DFT results

When a neutral Hg self-interstitial in CdHg₄S₂Se₃ [Imm2] (30-atom cell) is calculated with HSE, the theoretical energy separation between the highest filled and lowest empty states is 0.000 eV.

We ran GGA-PBEsol on a sheet of VPt3S4Se4 (remark: doubtful: the moment doesn't fit the electron count, so bands are partly filled on this k-mesh) and found that its theoretical energy separation between the highest filled and lowest empty states is 0.000 eV.

We ran HISS on a neutral S vacancy (next to 1 Mn and 2 Sn) in Mn2SnS6 [C2/m] (27-atom cell) and found that its theoretical energy separation between the highest filled and lowest empty states is 0.143 eV, its net spin magnetisation per cell is 18 Bohr magnetons and its largest local spin magnetic moment μ_spin is 3.940 Bohr magnetons.

We ran HSE on Ti₁₁PbAl₄O₂ [Pm] (close pair) and found that its theoretical energy separation between the highest filled and lowest empty states is 0.000 eV.

We ran r²SCAN on a neutral Cr antisite on the Li site (site 2 of 2) in Li₅CrCl₈ [Cmmm] (28-atom cell) and found that its theoretical energy separation between the highest filled and lowest empty states is 0.000 eV.

We ran DFT-LDA on Sn2Ge2SSe7 [P3m1] and found that its theoretical energy separation between the highest filled and lowest empty states is 0.000 eV.

When InAl₅N₅P [Cm] is calculated with GGA-PBEsol, the theoretical energy separation between the highest filled and lowest empty states is 0.000 eV.

We ran HSE06+D3(BJ) on substitutional Sn on the Bi site (site 1 of 4) in BiBr [P1̄] (1 in 16) and found that its theoretical energy separation between the highest filled and lowest empty states is 0.504 eV, its net spin magnetisation per cell is 1 Bohr magnetons and its largest local spin magnetic moment μ_spin is 0.250 Bohr magnetons.

We ran HSE on Cd substituting for Ga (site 1 of 4) in InGa4NAs4 [R3m] (1 in 16) and found that its theoretical energy separation between the highest filled and lowest empty states is 0.000 eV.

When substitutional Na on the Ge site in ZnGeO₃ ilmenite (1 in 8) is calculated with HSE, the theoretical energy separation between the highest filled and lowest empty states is 1.981 eV, the net spin magnetisation per cell is 3 Bohr magnetons and the largest local spin magnetic moment μ_spin is 0.494 Bohr magnetons.

When substitutional Na on the Si site (site 2 of 3) in orthorhombic BaSi₂ [Pnma] (1 in 16) is calculated with GGA-PBEsol, the theoretical energy separation between the highest filled and lowest empty states is 0.000 eV.

When neutral H at an interstitial site in Sr₂La₄Sn₃O₂ [I4/mmm] (33-atom cell) is calculated with r²SCAN, the theoretical energy separation between the highest filled and lowest empty states is 0.000 eV.

When a neutral Ge vacancy in IrGeP [Pmn2₁] (24-atom cell) is calculated with DFT-LDA, the theoretical energy separation between the highest filled and lowest empty states is 0.120 eV.

We ran DD-r²SCANH on substitutional Ge on the P site in H₂MnP₂O₇ [C2/c] (1 in 8) and found that its theoretical energy separation between the highest filled and lowest empty states is 3.632 eV, its net spin magnetisation per cell is 19 Bohr magnetons and its largest local spin magnetic moment μ_spin is 4.428 Bohr magnetons.

When substitutional Cd on the Cu site in CaCuAs [P31m] (1 in 9) is calculated with HSE, the theoretical energy separation between the highest filled and lowest empty states is 0.000 eV.

When a neutral At vacancy (site 3 of 4) in CdAt₃ [C2] (32-atom cell) is calculated with DD-r²SCANH, the theoretical energy separation between the highest filled and lowest empty states is 1.610 eV, the net spin magnetisation per cell is 1 Bohr magnetons and the largest local spin magnetic moment μ_spin is 0.118 Bohr magnetons.

We ran GGA-PBEsol on Ir substituting for Pb (site 1 of 2) in Pb3O4 [Pbam] (1 in 12) and found that its theoretical energy separation between the highest filled and lowest empty states is 0.000 eV.

When a neutral Mn self-interstitial in Na₂MnSiO₄ [Pc] (32-atom cell) is calculated with DD-r²SCANH, the theoretical energy separation between the highest filled and lowest empty states is 1.133 eV, the net spin magnetisation per cell is 23 Bohr magnetons and the largest local spin magnetic moment μ_spin is 4.307 Bohr magnetons.

When the neutral vacancy in As [P3̄m1] (36-atom cell) is calculated with HSE06+D3(BJ), the theoretical energy separation between the highest filled and lowest empty states is 0.000 eV.

We ran rVV10 on Pb substituting for Hf in HfTe5 [Cmcm] (1 in 6) and found that its theoretical energy separation between the highest filled and lowest empty states is 0.000 eV.

We ran r²SCAN on Al substituting for Bi (site 1 of 2) in rhombohedral BaBiO3 [R-3] (1 in 8) and found that its theoretical energy separation between the highest filled and lowest empty states is 0.000 eV.

We ran GGA-PBEsol on substitutional Pd on the Y site in YVO₄ [I4₁/amd] (1 in 8) and found that its theoretical energy separation between the highest filled and lowest empty states is 0.683 eV.

When substitutional Au on the Ga site in beta-GaSe [P6₃/mmc] (1 in 16) is calculated with SCAN+rVV10 (remark: doubtful: the k-points may have missed a band edge, or a crossing of bands), the theoretical energy separation between the highest filled and lowest empty states is 0.066 eV.

We ran r²SCAN+D3(BJ) on substitutional Nb on the Hf site (4-fold site) in HfZrS₃Te [P2/m] (1 in 4) and found that its theoretical energy separation between the highest filled and lowest empty states is 0.000 eV.